Calculated properties

Within DLPNO-CCSD(T)/CBS//B3LYP-D4 plus ωB97M-V/SMD solvation, the aqueous oxidation of the Si-Si bond of SiH(SiH₃)(OH)-SiH₃ (a silicon cluster model) by H₂O₂ with F⁻ (3 further explicit waters, etchant at 1 mol/L, its parts already together, multistep oxidation) (remark: this method missed its lab check) is found to have a Gibbs free energy of the reactant complex relative to the separated reactants at 25 °C of 9.2 kJ/mol, a Gibbs free energy of the first transition state (Si-O bond formation and H transfer) relative to the separated reactants at 25 °C of 61.9 kJ/mol, a Gibbs free energy of the intermediate (adduct) relative to the separated reactants at 25 °C of 44.6 kJ/mol, a Gibbs free energy of TS2 (Si–O formation, Si–Si and O–O cleavage, H transfer) relative to the separated reactants at 25 °C of 62.4 kJ/mol and a Gibbs energy ΔG of the post-reactive complex relative to the reactants at infinite separation (25 °C) of -519.2 kJ/mol.
Within rev-vdW-DF2, an ordered monolayer of the alkyne C6H10 (R-C≡CH → RCC* + ½ H2, R = butyl) on clean Ir(111) (remark: this kind of calculation missed its lab check) is found to have a surface density that minimises the energy per adsorbed molecule (3.93, 4.49 and 5.24 compared) of 3.93 molecules/nm².
an extra Ag atom in fluorosilicate glass (SiOF) with 7% F (mean over cells' lowest sites) was studied in HSE06 on r²SCAN geometries (remark: not checked against measurements; the glass is a bond-switching model), where its (+/0) level relative to the valence band maximum equals 5.01 eV and its acceptor ionization energy (0/-) equals 6.46 eV.
A Ga atom (bonded to 5 O; 3.81 Å from the defect) at an O vacancy holding two H (charge +2; as one H on metal and a hydroxyl; the missing O was bonded to 2 Ga and 2 Zn; nearest metals Zn at 1.5 Å, Ga at 1.9 Å, Zn at 2.2 Å, Ga at 2.3 Å and Ga at 3.3 Å) in a-InGaZnO (In:Ga:Zn = 1:3:2) was studied in DFT-r2SCAN (remark: such values missed their lab check; a learned potential made the glass), where its ⁷¹Ga NMR quadrupolar coupling parameter C_Q equals -20.4 MHz and its electric field gradient asymmetry parameter equals 0.64.
Within DFT-HSE06, the Cl–Sc complex (Cl(O)–Sc(Zr)) in m-ZrO₂ (charge +1, spin 1/2, on the O site with 3 Zr at a mean 2.09 Å, about C1 symmetry, nucleus: O with 3 Zr at 2.04 to 2.17 Å, 2.65 Å from the atom with the most spin) (remark: this charge is never the stable one) is found to have a ¹⁷O isotropic hyperfine coupling constant of -9.14 MHz, an axial component of the ¹⁷O hyperfine tensor, (A∥ − A_iso)/2 of -8.45 MHz, a ¹⁷O NQCC of -0.86 MHz, an asymmetry parameter η of 0.53, a site spin magnetisation (Voronoi-cell integration) of 0.048 electrons and a local s-channel spin population (PAW-sphere projection) of 0.001 electrons.
gaseous Mo(SiH3)CpCl2 was studied in PBE0-D3(BJ)//ωB97X-D3(BJ) (remark: the singlet is spin-contaminated, so the true gap may be twice this), where its S–T gap (E_singlet − E_triplet) equals 9.3 kJ/mol.
Within r²SCAN ΔSCF on r²SCAN+rVV10 geometries, an N atom (in C12H29N3Ta; bonded to C and Ta) of the adsorbed product of the step O-H* + Ta(NtBu)(NEt2)3 → O-Ta(NtBu)(NEt2)2* + HNEt2 on a-HfO₂ functionalized with OH at 6.7 groups/nm² (coverage 0.84 per nm²) (remark: its lab check passed, but had no case like this; one small patch, and a learned potential made the glass; the product may have lower forms) is found to have an EB(N 1s) (adsorbate-free surface E_vac = 0, calibrated to one experimental line) of 400.86 eV.
Within LAK with a full core hole on r²SCAN geometries, an O atom (neighbours Ga at 1.85 Å (which has 4 O), In at 2.10 Å (4 O), In at 2.49 Å (6 O)) in a-InGaZnO (In:Ga:Zn = 4:1:1) (defect-free, quenched sample 7, 1 eV broadening, energy scale calibrated to ZnO's measured peak) (remark: such values missed their lab check; a learned potential made the glass) is found to have an O K-edge absorption onset at a cross section of 0.25 Mb of 531.47 eV, a normalized first moment of the O K-edge XAS spectrum over 528–548 eV of 538.10 eV, a photon energy of the 1st of 3 absorption maxima at the oxygen K edge of 533.2 eV, an energy of the 2nd of 3 peaks in the O K-edge XANES of 540.6 eV and an O K-edge absorption peak energy (3rd of 3 peaks) of 543.9 eV.
An O atom (bonded to C, and to Ti of the surface) of intact adsorbed acetylacetone (enol) on fluorinated anatase TiO₂(101), with 5.2 terminal F and 5.2 bridging F per nm² (coverage 0.86 per nm²) was studied in r²SCAN+rVV10 (remark: a bond of the surface opens), where its bond distance R(O–C) equals 1.26 angstrom, its interatomic distance of the O-Ti bond (adsorbate to substrate) equals 2.05 angstrom and its perpendicular height above the outermost heavy atom of the adsorbate-free substrate equals 0.5 angstrom.
Within CCSD(T)//ωB97X-D3(BJ), the gas-phase dissociation YEt2(OH) → YEt2 + OH (remark: not checked against measurements) is found to have a bond dissociation energy at 0 K of 5.62 eV.
A surface N atom (bonded to 3 Si; 0.4 Å below the adsorbate-free surface's top heavy atom; N-Si 1.73 to 1.93 Å) beside reacted MoF6 (split into F3Mo (on N) and 3 × F (on Si)) on β-Si₃N₄ (0001) surface without adsorbates (coverage 0.67 per nm²) was studied in HSE06 ΔSCF on r²SCAN+rVV10 geometries (remark: its lab check passed, but had no case like this; the surface is metastable, as it has a lower form; other products may be lower), where its EB(N 1s) (adsorbate-free surface E_vac = 0, calibrated to one experimental line) equals 402.79 eV and its XPS chemical shift of N 1s from the substrate component equals 0.14 eV.
Within HSE06 on r²SCAN geometries, a Ga atom (bonded to 4 O; 3.90 Å from the defect) at an O vacancy (charge 0; the missing O was bonded to 2 Ga and 1 Zn; nearest metals Ga at 1.4 Å, Zn at 1.7 Å, Ga at 1.8 Å, Zn at 3.3 Å and Ga at 3.5 Å) in amorphous ternary oxide containing gallium and zinc in a mole ratio of 2 to 1 (remark: such values missed their lab check; a learned potential made the glass) is found to have a ⁷¹Ga NMR quadrupolar coupling parameter C_Q of -18.1 MHz.
The band of the rock of CH3 bonded to C (the 2nd highest in wavenumber of 3 such; one mode per cell) at the reacting site after the step O-AlMe(OiPr)* + H2O → O-Al(OH)(OiPr)* + CH4 (earlier: AlMe2(OiPr) monomer binds at O-H and loses Me as CH4) on InGaZnO₄ (amorphous, surface OH: 6.9 nm⁻²) (1.2 nm² cell) was studied in rev-vdW-DF2 (remark: such values missed their lab check in r2SCAN+rVV10; one small patch, and a learned potential made the glass; the product may have lower forms), where its harmonic frequency equals 1096 cm^-1.
Within r²SCAN+rVV10, the band of the bend of OH bonded to Si (mixed with the motion of the slab's own bonds; the lower in wavenumber of 2 such; 2 modes per cell) at the reacting site after the step O-SiMe3* + ZrCl4 → O-ZrCl3* + SiMe3Cl (earlier: SiMe3(NMe2) binds at O-H and loses NMe2 as HNMe2) on α-cristobalite SiO₂(101) surface with 4.9 single silanol groups per nm² (1.6 nm² cell) (remark: the product may have lower forms; less sure, as it couples to atoms that were held) is found to have a relative weight of the specified vibration in the band of 65 %.
Within DFT-HSE06, the La–H complex (La(Zr)–Hᵢ) in HfZrO₄ (No. 7) (an ordered alloy, in its lowest form at each charge) (remark: not checked against measurements) is found to have a ΔE_form at ε_vol = -1.5% (hydrostatic), q = -2, EF at VBM of 321 meV, a ΔE_form at ε_vol = +1.5% (hydrostatic), q = -2, EF at VBM of -299 meV, a ΔE_form (-2% biaxial strain, (001) plane, q = -2, EF at VBM) of 362 meV, a ΔE_form (+2% biaxial strain, (001) plane, q = -2, EF at VBM) of -342 meV, a change in defect formation energy at -1% strain under uniaxial stress along [100], charge state -2, Fermi level at the VBM of 22 meV and a change in defect formation energy at +1% strain under uniaxial stress along [100], charge state -2, Fermi level at the VBM of -24 meV.
Within harmonic transition-state theory on optB88-vdW//rev-vdW-DF2, the reaction SiIN(C(CH3)(NCH3))(CH3)* → Me-amd* + SiI* on Co/Si-terminated CoSi2(110) (Me-amd: N,N'-dimethylacetamidinate) (remark: the same calculation in rev-vdW-DF2 missed its lab check on barriers) is found to have a 200 °C forward rate constant, log10(k/s⁻¹) of 8.4, a 300 °C forward rate constant, log10(k/s⁻¹) of 9.2, a 400 °C forward rate constant, log10(k/s⁻¹) of 9.8 and a log10 kb (s⁻¹ per site, unit coverages) at 300 °C of 4.7.
The reaction Mg* + 2 F* + NH3(g) → Mg vacancy + MgF(NH2)(g) + HF(g) at a top Mg atom (originally bonded to 5 F) on MgF2(110) (1.58 nm² cell) was studied in HSE06-D3(BJ)//r²SCAN+rVV10 (remark: r2SCAN+rVV10 missed its lab check on which materials etch), where its overall reaction energy per removed atom equals 7.21 eV.
The F–F complex (F(N)–F(N)) in wurtzite GaN (charge +1, spin 1/2, about C1 symmetry, nucleus: Ga with 4 N at 1.94 to 1.95 Å, 3.2 Å from the atom with the most spin) was studied in DD-PBE0 on HSE06 geometries (remark: this charge is never the stable one), where its ⁶⁹Ga quadrupolar coupling constant CQ equals 3.66 MHz and its site spin magnetisation (Voronoi-cell integration) equals 0.011 electrons.
Hg on Ge's site in rutile GeO2 (P42/mnm) (charge 0, spin 1, about D2h symmetry, nucleus: Ge with 6 O at 1.84 to 1.93 Å, 2.95 Å from the atom with the most spin, mean of 2 alike) was studied in r²SCAN on HSE06 geometries (remark: the isotropic part lacks core polarization), where its ⁷³Ge Fermi contact hyperfine interaction equals 5.77 MHz and its anisotropic ⁷³Ge hyperfine coupling constant b (A∥ = a + 2b) equals -0.06 MHz.
A surface F atom (bonded to Si, and to Zr of the adsorbate; level with the adsorbate-free surface's top heavy atom) beside reacted ZrCp(NMe2)3 (split into C9H17FN2Zr (with F from the slab, on F) and C2H6N (on Si)) on 2×1-reconstructed Si(100) slab with both atoms of every dimer singly F-terminated (coverage 0.85 per nm²) was studied in PBEsol ΔSCF on r²SCAN+rVV10 geometries (remark: its lab check passed, but had no case like this; other products may be lower), where its EB(F 1s) (adsorbate-free surface E_vac = 0, calibrated to one experimental line) equals 691.84 eV.
Mo solute in tetragonal IrO₂ (No. 136) (rich limits set by the pure elements or spontaneous vacancies, ignoring other compounds) was studied in DFT-r2SCAN (remark: not checked against measurements), where its equilibrium activation energy for diffusion by the interstitial mechanism, relative to its most stable site (Ir-rich limit) equals 5.88 eV and its equilibrium activation energy for diffusion by the interstitial mechanism, relative to its most stable site (O-rich limit) equals 8.74 eV.
Within r²SCAN+rVV10, a surface Ti atom (bonded to H and 8 Si, and to Si of the adsorbate; level with the adsorbate-free surface's top heavy atom; one of 2 alike) beside reacted SiH3Cl (split into SiH3 (on Si and Ti) and Cl (on Ti)) on clean C54 TiSi₂(001) surface (coverage 0.64 per nm²) (remark: the thin slab distorts; the surface is metastable, as it has a lower form; other products may be lower) is found to have a bond distance R(Ti–H) of 1.85 angstrom, a smallest bonded Ti–Si distance of 2.54 angstrom, a length of the longest titanium–silicon bond of 2.96 angstrom and a surface–adsorbate Ti–Si bond length of 2.88 angstrom.
the gas-phase reaction TiPhCl3 → TiCl3 + Ph was studied in a collision-limit estimate on ωB97M(2)//PBE0-D3(BJ) (remark: not checked against measurements), where its upper-limit estimate of log10(k∞ / s⁻¹) at T = 200 °C equals -10.3 and its upper-limit estimate of log10(k∞ / s⁻¹) at T = 400 °C equals -1.6.
An O atom (bonded to 1 In and 3 Zn; 3.88 Å from the defect) at interstitial H (charge -1; as H on metal; nearest metals Zn at 1.6 Å, In at 1.9 Å, Zn at 2.4 Å, Zn at 3.1 Å and Zn at 3.4 Å) in amorphous ternary oxide containing indium and zinc in a mole ratio of 1 to 3 was studied in DFT-r2SCAN (remark: such values missed their lab check; a learned potential made the glass; usually not the lowest form at this charge), where its C_Q(¹⁷O) equals -2.52 MHz and its electric field gradient asymmetry parameter equals 0.60.
Within ωB97M-V on a saddle from the learned potential OrbMol-v2, the gas-phase insertion Ru(CH3)Cp(CO)2 + SiCl2 → Ru(SiCl2CH3)Cp(CO)2 (remark: not checked against measurements; DFT didn't confirm this saddle) is found to have a saddle-point electronic energy on the singlet PES relative to the reactant asymptote of 77.8 kJ/mol.
Within DFT-r2SCAN, an O atom (bonded to 2 In and 2 Zn; 2.59 Å from the defect) at interstitial H (charge +1; as a hydroxyl; nearest metals Zn at 2.3 Å, In at 2.7 Å, Zn at 2.8 Å, In at 2.9 Å and Zn at 3.0 Å) in amorphous ternary oxide containing indium and zinc in a mole ratio of 1 to 2 (remark: not checked against measurements; a learned potential made the glass; includes a lasting rearrangement of the glass; without the cell's charged background, about 0.2 eV higher per unit of positive charge; with the core hole its sign may differ) is found to have an initial-state oxygen 1s core-electron binding energy minus its mean value in the film without defects of -0.23 eV and an initial-state ΔBE(O 1s) vs. the same atom without the defect of -0.14 eV.
An O atom (neighbours In at 2.12 Å (which has 6 O), In at 2.12 Å (3 O), In at 2.13 Å (5 O), In at 2.42 Å (6 O); 2.65 Å from the defect) at an O vacancy holding two H (charge 0; as two H on metals; the missing O was bonded to 4 In; nearest metals In at 1.7 Å, In at 2.4 Å, In at 2.4 Å, In at 2.8 Å and Zn at 3.7 Å) in amorphous ternary oxide containing indium and zinc in a mole ratio of 2 to 1 was studied in HSE06 ΔSCF on r²SCAN geometries (remark: not checked against measurements; a learned potential made the glass; includes a lasting rearrangement of the glass), where its ΔBE(O 1s) relative to the O mean in the defect-free film equals 0.15 eV.
gaseous SiF2(NHtBu) (name: (tert-butylamido)difluorosilicon) was studied in binary-encounter-Bethe (BEB) theory on G0W0 levels//ωB97X-D3(BJ) (remark: not checked against measurements), where its electron kinetic energy at the ionisation cross-section peak (E_peak) equals 82 eV.
Within DFT-HSE06, interstitial O near the interface of amorphous Hf0.5Zr0.5O2 on amorphous SiO2 (4.0 Å into the amorphous Hf0.5Zr0.5O2 from interface 1, bonded to 3 Hf + 1 O at charge +2, bonded to 1 Hf + 1 Si at charge -2) (remark: one site in one model; a metastable level; the glass itself may hold the carrier; includes a wider rearrangement of the stack; the defect moves or rebonds away from this site; not converged with the cell's size; this method missed its lab check) is found to have a +1/0 CTL referenced to the VBM of amorphous SiO₂ of 0.80 eV and an Ec − E(+1/0), amorphous SiO₂ of 6.68 eV.
the reaction Ru(CH2CHCH2)2(cod)* → Ru(CH2CHCH2)(cod)* + CH2CHCH2* on Ru(0001) precovered with 10.1 H per nm² (1.59 nm² cell, cod: 1,5-cyclooctadiene) was studied in r²SCAN+rVV10//rev-vdW-DF2 (remark: the same calculation in rev-vdW-DF2 missed its lab check on clean surfaces' barriers; the search may have missed a lower arrangement of the layer; the clean surface's value is doubtful), where its transition-state destabilization relative to the clean surface, both energies referenced to the gas (positive = less stable) equals 0.50 eV.
the reaction SiF2I* → SiFI* + F* on Mo/Si-terminated tetragonal MoSi2(110) was studied in optB88-vdW//rev-vdW-DF2 (remark: not checked against measurements), where its reaction energy with each species adsorbed separately equals 0.87 eV.
Within PBEsol on r²SCAN+rVV10 geometries, Gd_Ga at the 180° domain wall parallel to (21-30) in hexagonal wurtzite GaN (an IDB* with a kink every 2½ cells, whose step moves those kinks, charge 0, one defect per 87 Å² of wall) (remark: not checked against measurements) is found to have an Eb to the domain wall (positive if attractive) of 0.135 eV and an absolute domain-to-domain energy difference of the defect of 0.000 eV.